Computed values

When the (1 0 0) GeLaRu2Si surface (#107) (6.3 Å thick) is calculated with hybrid DFT (HSE06), the workfunction is 4.11 eV.